First-principles data

Task: estimate the r2SCAN meta-GGA result for L12 Pt3Fe ((001) plane strained biaxially by +1.6%, remaining dimensions unchanged) (remark: not the ground state).
Answer: average DOS within approximately ±0.2 eV of the Fermi level 0.714 states/eV per atom, ⟨vF⟩ 4.230 10⁵ m/s, spin polarization ratio near the Fermi energy -24.17 %, largest local magnetic moment (spin contribution) 3.611 μB, total energy per atom referenced to zero strain 11.74 meV atom⁻¹ and mean in-plane stress (negative in compression) 7.746 GPa
Experimentally, unstrained Pt3Fe (Cu3Au type, Pm-3m) has an ordered moment of 3.3 μB (for Fe, 0 K, saturation moment).

Task: estimate the r2SCAN meta-GGA result for Rh2ZnAl (space group Fm-3m) (+1% uniaxial strain along [001]).
Answer: average DOS within approximately ±0.2 eV of the Fermi level 0.266 states/eV per atom, ⟨vF⟩ 8.136 10⁵ m/s, total energy per atom referenced to zero strain 0.936 meV atom⁻¹ and uniaxial stress (tension positive) 2.258 GPa

Task: estimate the DFT (PBEsol) result for Ba2CuZn (space group R3m) (at 4.5 GPa).
Answer: average DOS within approximately ±0.2 eV of the Fermi level 0.875 states/eV per atom and ⟨vF⟩ 3.574 10⁵ m/s

Task: estimate the r2SCAN+rVV10 result for Ti2Ni (space group I4/mmm) (+1.2% biaxial strain in the (001) plane).
Answer: average DOS within approximately ±0.2 eV of the Fermi level 0.678 states/eV per atom, ⟨vF⟩ 3.816 10⁵ m/s, total energy per atom referenced to zero strain 2.592 meV atom⁻¹ and mean in-plane stress (negative in compression) 2.483 GPa

Task: estimate the r2SCAN-L result for NbVSiGe (space group Pmm2).
Answer: average DOS within approximately ±0.2 eV of the Fermi level 0.543 states/eV per atom and ⟨vF⟩ 4.221 10⁵ m/s

Task: estimate the r2SCAN meta-GGA result for Zn2AuLaGe (space group Imm2).
Answer: average DOS within approximately ±0.2 eV of the Fermi level 0.332 states/eV per atom, direction-averaged ωp 4.910 eV and product of resistivity and electron mean free path, averaged over directions 15.97 10⁻¹⁶ Ω m²

Q: What does HSE06 hybrid DFT give for NiHfTi (space group Fmmm)?
A: The average DOS within approximately ±0.2 eV of the Fermi level is 0.674 states/eV per atom.

Q: What does r2SCAN+rVV10 give for Pt3Cd (space group P4/mmm) (on the lattice of Pt3Au)?
A: The average DOS within approximately ±0.2 eV of the Fermi level is 1.027 states/eV per atom and the ⟨vF⟩ is 3.841 10⁵ m/s.

Task: estimate the DFT (PBEsol) result for Sn2Ir2Ag (space group P-3m1).
Answer: average DOS within approximately ±0.2 eV of the Fermi level 0.496 states/eV per atom, shear modulus (VRH average) 38.23 GPa, E_Hill 106.2 GPa, elastic stiffness c11 210.3 GPa, elastic stiffness c12 146.7 GPa and elastic stiffness c13 112.2 GPa

Task: estimate the DFT (PBEsol) result for B4N2PAs (space group P3m1) (pressure: 12 GPa).
Answer: average DOS within approximately ±0.2 eV of the Fermi level 0.088 states/eV per atom

Q: What does HSE06 hybrid DFT give for 3C-Ag ([110] axis strained uniaxially by -1%)?
A: The average DOS within approximately ±0.2 eV of the Fermi level is 0.232 states/eV per atom and the ⟨vF⟩ is 16.24 10⁵ m/s.

Q: What does DFT-LDA give for TaYAs (space group I4/mmm) (+2.25% (001) biaxial strain)?
A: The average DOS within approximately ±0.2 eV of the Fermi level is 0.659 states/eV per atom.

Q: What does DFT (PBEsol) give for AgB (space group R-3m)?
A: The average DOS within approximately ±0.2 eV of the Fermi level is 0.280 states/eV per atom, the direction-averaged ωp is 6.794 eV, the ab-plane unscreened plasma frequency is 7.251 eV, the Drude plasma frequency for light polarized along c is 5.774 eV, the product of resistivity and electron mean free path, averaged over directions is 9.787 10⁻¹⁶ Ω m² and the ρ0λ within the basal plane is 8.091 10⁻¹⁶ Ω m².

Task: estimate the DFT (PBEsol) result for GaPtNiCa2 (space group Imm2) (pressure: 6 GPa).
Answer: average DOS within approximately ±0.2 eV of the Fermi level 0.507 states/eV per atom

Q: What does HSEsol give for NiCu2 (space group I4/mmm) (on the lattice of NiAu2)?
A: The average DOS within approximately ±0.2 eV of the Fermi level is 0.374 states/eV per atom and the ⟨vF⟩ is 6.701 10⁵ m/s.

Task: estimate the v2-sregTM result for SnSeTe (space group P-3m1).
Answer: average DOS within approximately ±0.2 eV of the Fermi level 0.563 states/eV per atom

Task: estimate the vdW-DF3-opt2 result for Au4AgZr (space group F-43m) (cell parameters taken from ZrAgCu4).
Answer: average DOS within approximately ±0.2 eV of the Fermi level 0.380 states/eV per atom

Q: What does r2SCAN meta-GGA give for ZnNiPtAg (space group I-4m2)?
A: The average DOS within approximately ±0.2 eV of the Fermi level is 0.504 states/eV per atom, the ⟨vF⟩ is 5.900 10⁵ m/s, the direction-averaged ωp is 6.362 eV, the ab-plane unscreened plasma frequency is 6.320 eV, the Drude plasma frequency for light polarized along c is 6.446 eV and the product of resistivity and electron mean free path, averaged over directions is 8.704 10⁻¹⁶ Ω m².

Q: What does AM05 give for BiTi2 (space group I4/mmm) (+3% (100) biaxial strain)?
A: The average DOS within approximately ±0.2 eV of the Fermi level is 1.310 states/eV per atom.

Task: estimate the HSEsol result for Zr2N (space group I41/amd) (+3% (001) biaxial strain).
Answer: average DOS within approximately ±0.2 eV of the Fermi level 0.365 states/eV per atom, total energy per atom referenced to zero strain 33.80 meV atom⁻¹ and mean in-plane stress (negative in compression) 10.47 GPa

Q: What does DFT-LDA give for RhV2C (space group R-3m)?
A: The average DOS within approximately ±0.2 eV of the Fermi level is 0.804 states/eV per atom and the ⟨vF⟩ is 3.304 10⁵ m/s.

Q: What does HSEsol give for NiWZr2 (space group P4/mmm)?
A: The average DOS within approximately ±0.2 eV of the Fermi level is 0.662 states/eV per atom and the ⟨vF⟩ is 4.470 10⁵ m/s.

Q: What does MS1 give for MgCaBa (space group I4mm) (-1% (110) biaxial strain)?
A: The average DOS within approximately ±0.2 eV of the Fermi level is 1.068 states/eV per atom, the ⟨vF⟩ is 3.355 10⁵ m/s, the total energy per atom referenced to zero strain is 1.208 meV atom⁻¹ and the mean in-plane stress (negative in compression) is -0.392 GPa.

Q: What does BEEF-vdW give for IrPdGeSi (space group Pmn21)?
A: The average DOS within approximately ±0.2 eV of the Fermi level is 0.249 states/eV per atom.

Task: estimate the r2SCAN+SOC result for HfTaIr4Zn2 (space group P4/mmm).
Answer: average DOS within approximately ±0.2 eV of the Fermi level 0.272 states/eV per atom

Q: What does HSE06 hybrid DFT give for Ir2RbAs2 (space group I4/mmm)?
A: The average DOS within approximately ±0.2 eV of the Fermi level is 0.214 states/eV per atom.

Task: estimate the v2-sregTM result for AuPbBi (space group P3m1).
Answer: average DOS within approximately ±0.2 eV of the Fermi level 0.470 states/eV per atom and ⟨vF⟩ 9.685 10⁵ m/s

Q: What does r2SCAN meta-GGA give for Ta2MoLi (space group P4/mmm)?
A: The average DOS within approximately ±0.2 eV of the Fermi level is 0.748 states/eV per atom, the ⟨vF⟩ is 3.983 10⁵ m/s, the direction-averaged ωp is 5.472 eV, the ab-plane unscreened plasma frequency is 5.626 eV, the Drude plasma frequency for light polarized along c is 5.152 eV and the product of resistivity and electron mean free path, averaged over directions is 8.841 10⁻¹⁶ Ω m².

Q: What does r2SCAN-L give for SnZr2Mg (space group I4/mmm)?
A: The average DOS within approximately ±0.2 eV of the Fermi level is 0.600 states/eV per atom and the ⟨vF⟩ is 4.185 10⁵ m/s.

Q: What does r2SCAN+rVV10 give for WNbS4 (space group Amm2)?
A: The average DOS within approximately ±0.2 eV of the Fermi level is 0.427 states/eV per atom.

Task: estimate the AM05 result for GaNi2Pd (space group P4/mmm) (+1.6% (110) biaxial strain).
Answer: average DOS within approximately ±0.2 eV of the Fermi level 0.971 states/eV per atom, ⟨vF⟩ 2.447 10⁵ m/s, spin polarization ratio near the Fermi energy -42.38 %, largest local magnetic moment (spin contribution) 0.337 μB, total energy per atom referenced to zero strain 6.080 meV atom⁻¹ and mean in-plane stress (negative in compression) 5.261 GPa

Task: estimate the DFT-LDA result for BaGa (space group Imma).
Answer: average DOS within approximately ±0.2 eV of the Fermi level 0.665 states/eV per atom and ⟨vF⟩ 4.092 10⁵ m/s